With HSE06 + SOC, we obtain for hole transport in rhombohedral platinum disulfide (space group R-3m, no. 166) a S at carrier concentration 1e+18 cm⁻³ and T = 300 K of 659 uV/K, a S at carrier concentration 1e+19 cm⁻³ and T = 300 K of 461 uV/K, a S at carrier concentration 1e+20 cm⁻³ and T = 300 K of 263 uV/K and a S at carrier concentration 1e+21 cm⁻³ and T = 300 K of 75 uV/K.
With r2SCAN + SOC, we obtain for n-type conduction in tetragonal strontium metatantalate (space group P4/mmm, no. 123) a S at carrier concentration 1e+18 cm⁻³ and T = 300 K of -469 uV/K, a S at carrier concentration 1e+19 cm⁻³ and T = 300 K of -275 uV/K, a S at carrier concentration 1e+20 cm⁻³ and T = 300 K of -108 uV/K and a S at carrier concentration 1e+21 cm⁻³ and T = 300 K of -23 uV/K.
With r2SCAN + SOC, we obtain for holes in Sr2ZnS3 (space group Pnma) a S at carrier concentration 1e+18 cm⁻³ and T = 300 K of 567 uV/K, a S at carrier concentration 1e+19 cm⁻³ and T = 300 K of 372 uV/K, a S at carrier concentration 1e+20 cm⁻³ and T = 300 K of 198 uV/K and a S at carrier concentration 1e+21 cm⁻³ and T = 300 K of 45 uV/K.
With HSE06 + SOC, we obtain for holes in Sr3P4 (space group Fdd2) a S at carrier concentration 1e+18 cm⁻³ and T = 300 K of 675 uV/K, a S at carrier concentration 1e+19 cm⁻³ and T = 300 K of 477 uV/K, a S at carrier concentration 1e+20 cm⁻³ and T = 300 K of 283 uV/K and a S at carrier concentration 1e+21 cm⁻³ and T = 300 K of 100 uV/K.